First-principles data

($\bar{1}$11)-oriented monoclinic ZrO$_{2}$ after surface hydroxylation (4.5 × 10¹⁴ OH/cm² in bridging sites), surface Zr atom (bonded to 7 O, and to O of the adsorbate; 1.2 Å below the adsorbate-free surface's top heavy atom) beside intact adsorbed tricarbonyl(1,3-cyclohexadiene)ruthenium, coverage 0.75 × 10¹⁴ cm⁻² / PBEsol ΔSCF on r2SCAN+rVV10 geometries (remark: its lab check passed, but had no case like this; its calibration, in a metal, may not carry over; less sure for a transition metal in a compound) / binding energy E$_{b}$ of the zirconium 3d5/2 level with respect to the vacuum level of the surface without adsorbates (calibrated to one measured line) 186.26 eV